DFT results

| formula | space group | case | method | result |
|---|---|---|---|---|
| monoclinic Mg2CdSe3 | No. 9 | bands: hse06, direction: fastest, kelvin: 300, field: 100, length: 50 | ensemble Monte Carlo (on r²SCAN's valleys corrected by HSE06) | maximum drift velocity of electrons 1.77 10⁷ cm/s; field at which electrons reach 90% of their maximum velocity 51 kV/cm; field at the electrons' peak velocity 66 kV/cm; fall of the electrons' velocity between the field of its maximum and twice that field 34 %; drift velocity of electrons at 100 kV/cm 1.45 10⁷ cm/s; mean energy of electrons at 100 kV/cm 0.816 eV |
| cobaltite (cobalt arsenic sulfide) | - | bands: hse06, direction: fastest, kelvin: 300, field: 100, length: 50 | ensemble Monte Carlo (on r²SCAN's valleys corrected by HSE06) | maximum drift velocity of electrons 0.50 10⁷ cm/s; field at which electrons reach 90% of their maximum velocity 110 kV/cm; drift velocity of electrons at 100 kV/cm 0.44 10⁷ cm/s; mean energy of electrons at 100 kV/cm 0.096 eV; mean velocity of electrons over their first 50 nm at 100 kV/cm 0.43 10⁷ cm/s; electron mobility along the field by Monte Carlo 86 cm²/(V s) |
| wurtzite zinc(II) selenide | No. 186 | bands: hse06, direction: fastest, kelvin: 300, field: 100, length: 50 | ensemble Monte Carlo (on r²SCAN's valleys corrected by HSE06) | maximum drift velocity of electrons 1.81 10⁷ cm/s; field at which electrons reach 90% of their maximum velocity 22 kV/cm; field at the electrons' peak velocity 29 kV/cm; fall of the electrons' velocity between the field of its maximum and twice that field 33 %; drift velocity of electrons at 100 kV/cm 0.86 10⁷ cm/s; mean energy of electrons at 100 kV/cm 1.122 eV |
| 8H-silicon carbide | - | bands: hse06, direction: fastest, kelvin: 300, field: 100, length: 50 | ensemble Monte Carlo (on r²SCAN's valleys corrected by HSE06) | maximum drift velocity of electrons 2.24 10⁷ cm/s; field at which electrons reach 90% of their maximum velocity 280 kV/cm; drift velocity of electrons at 100 kV/cm 1.58 10⁷ cm/s; mean energy of electrons at 100 kV/cm 0.081 eV; mean velocity of electrons over their first 50 nm at 100 kV/cm 1.49 10⁷ cm/s; electron mobility along the field by Monte Carlo 1100 cm²/(V s) |